Formula	Symmetry	Case	Functional	Result
KCrSeTe	R3m	-	HISS	computed band gap 1.27 eV
D019 Co3Pt	P63/mmc	(0001) surface, 8.2 Å film	DFT (PBEsol)	largest local magnetic moment (spin contribution) 1.851 μ_B
Pt4SSe5Te2	P1	-	LDA (VWN)	density of electronic states g(E) within roughly 0.4 eV on either side of the Fermi level 0.321 states/eV per atom
(100)-oriented MgHfZn surface	P4/nmm	4.8 Å film	MACE-MPA-0 (machine-learned potential)	specific surface energy 1.29 J/m²